Simulation summary

tetragonal CdFe2F8 [I422] by r2SCAN meta-GGA → net magnetic moment μ 0.00 μB/atom
orthorhombic Li2PNO2 [Cmc2_1], +3% biaxial strain in the (010) plane, other dimensions held by r2SCAN meta-GGA → theoretical lowest direct band-gap energy E_dir 6.097 eV
monoclinic FeNi2ZnAl2 [Pm], -1% uniaxial strain along [001] by DFT (PBE) → cell parameter a 6.340 Å, lattice parameter b 2.966 Å, unit-cell edge length c 8.014 Å, calculated density 6.766 g/cm3, average nearest-neighbor distance 2.470 Å, smallest first-neighbour distance of aluminum 2.447 Å
orthorhombic TaNbMoSi6 [P222_1], P2221 order with 100% unlike pairs by LAK (remark: doubtful: it includes the strain energy of another functional's geometry) → total energy with respect to the P2-ordered phase 0.826 meV per atom